Compound & Symmetry & Method & States at the Fermi level per eV per atom of its element (La 5d) & States at the Fermi level per eV per atom of its element (La 4f) & States at the Fermi level per eV per atom of its element (Fe 3d) & States at the Fermi level per eV per atom of its element (Co 3d) & States at the Fermi level per eV per atom of its element (Si 3p) \\
\hline
tetragonal Co1 Fe3 La2 Si4 & No. 115 & r2SCAN & 0.48 & 0.056 & 0.75 & 0.59 & 0.15 \\